First-principles data

Q: What does r2SCAN, against HSE06's band edges give for Si-site Rh (Rh_Si) in ordered BeSiAs₀.₅P₁.₅ (C2)?
A: The donor ionisation energy (E_C − E_D) is 1.02 eV, the acceptor ionization energy is 1.21 eV and the depth of the deepest CTL from the closest band edge is 0.66 eV.

Q: What does r2SCAN, against HSE06's band edges give for Si-site Cr (Cr_Si) in SiO₂ (silicon dioxide) (Ibam)?
A: The donor ionisation energy (E_C − E_D) is 5.56 eV, the acceptor ionization energy is 5.09 eV, the depth of the deepest CTL from the closest band edge is 2.53 eV, the defect PL peak position is 3.72 eV and the classical carrier capture barrier ΔE_b is 2.53 eV.

Q: What does r2SCAN+rVV10, against HSE06's band edges give for Zn-site Fe (Fe_Zn) in Cd₂ZnTe₃ (Cc)?
A: The donor ionisation energy (E_C − E_D) is 1.35 eV, the acceptor ionization energy is 1.61 eV and the depth of the deepest CTL from the closest band edge is 0.41 eV.

Task: estimate the r2SCAN+rVV10, against HSE06's band edges result for Hg-site Li (Li_Hg) in cinnabar (mercuric sulfide).
Answer: donor ionisation energy (E_C − E_D) 1.81 eV, acceptor ionization energy 0.41 eV and depth of the deepest CTL from the closest band edge 0.41 eV

Task: estimate the a hydrogen-like model (on r2SCAN+rVV10's band mass) result for interstitial Na in Mg4Se3S (R3m) (remark: a hydrogen-like estimate).
Answer: donor ionisation energy (E_C − E_D) 0.07 eV and depth of the deepest CTL from the closest band edge 0.07 eV

Q: What does r2SCAN, against HSE06's band edges give for V on Ti's site in Ti3GeO8 (C222)?
A: The donor ionisation energy (E_C − E_D) is 1.55 eV, the acceptor ionization energy is 3.14 eV and the depth of the deepest CTL from the closest band edge is 1.55 eV.

Task: estimate the r2SCAN, against HSE06's band edges result for Ca-site Mg (Mg_Ca) in BaCa₂O₃ (P3̄m1).
Answer: donor ionisation energy (E_C − E_D) 3.29 eV and depth of the deepest CTL from the closest band edge 0.58 eV

Task: estimate the r2SCAN, against HSE06's band edges result for a Zn interstitial defect (Znᵢ) in Ga₄SiO₈ (C2/m).
Answer: donor ionisation energy (E_C − E_D) 0.56 eV and depth of the deepest CTL from the closest band edge 0.74 eV